Crystal & Symmetry & System & Theory & Remark & Surface energy [J/m²] \\
\hline
platinum nickel silicide (PtNiSi₂) & P4mm & (110) surface, 6.9 Å film & SevenNet-l3i5 (machine-learned potential) & - & 0.8 \\
cubic cadmium(II) fluoride & - & (111) surface, 19.0 Å film & PBE & - & 0.3 \\
ordered Sn₀.₅Si₀.₅O₂ & P4̄2₁m & (100) surface, 9.1 Å film & PBE & - & 0.7 \\
InGaPSb & P3m1 & (112̄0) surface, 4.3 Å film & SevenNet-l3i5 (machine-learned potential) & - & 0.2 \\
cesium rubidium iodide (Cs₂RbI₃) & I4/mmm & (110) surface, 15.1 Å film & PBEsol & - & 0.1 \\
ilmenite cadmium metastannate & R3̄ & (0001) surface, 9.9 Å film & LDA & - & 0.7 \\
scandium indium oxide (ScInO₃) & R3̄ & (0001) surface, 14.3 Å film & LDA & doubtful: it includes the strain energy of another functional's geometry & 1.4 \\
ordered Mg₀.₅Zn₀.₅Te & R3m & (112̄0) surface, 6.6 Å film & PBEsol & - & 0.4 \\
CsCl-type MgRh & Pm3̄m & (110) surface, 4.4 Å film & MACE-MPA-0 (machine-learned potential) & - & 1.4 \\
lanthanum iron silicide (LaFe₂Si₂) & I4/mmm & (100) surface, 8.1 Å film & PBE & doubtful & 2.0 \\
ordered Ta₀.₅Nb₀.₅C & P6̄m2 & (112̄0) surface, 5.5 Å film & LDA & - & 2.5 \\
Sn2GeSeTe2 & P3m1 & (11-20) surface, 4.3 Å film & revPBE & doubtful: it includes the strain energy of another functional's geometry & 0.0 \\